Calculated properties

We ran r2SCAN on a (010)-oriented surface of Ga$_{2}$MgGeN$_{4}$ [Cmc2$_{1}$] and found that its surface energy is 1.72 J/m2. When a (110)-oriented surface of titanium ruthenium osmium phosphide (Ti$_{3}$Ru$_{2}$OsP$_{3}$) [Pnma] is calculated with r²SCAN+rVV10, the surface energy is 2.43 J/m2. We ran r2SCAN on the (120) surface of Cs4GaAlBi4 [P21/m] (remark: perhaps lowered by a distortion) and found that its surface energy is 0.22 J/m2. When a (21$\bar{3}$0)-oriented surface of Si$_{2}$Te$_{3}$ [P6$_{1}$22] is calculated with r2SCAN, the surface energy is 0.04 J/m2. When the (210) surface of K2NbSbO6 [Fm-3m] is calculated with r2SCAN, the surface energy is 1.19 J/m2. We ran r2SCAN on a (001)-oriented surface of silver zinc aluminum telluride (AgZn$_{2}$AlTe$_{4}$) [I$\bar{4}$2m] and found that its surface energy is 0.36 J/m2. When a (10$\bar{1}$2)-oriented surface of W$_{6}$BaBr$_{3}$Cl$_{11}$ [P31c] is calculated with r2SCAN, the surface energy is 0.16 J/m2. We ran r2SCAN on a (101)-oriented surface of hafnium beryllium carbide (Hf$_{3}$Be$_{2}$C$_{4}$) [Pnnm] and found that its surface energy is 2.30 J/m2.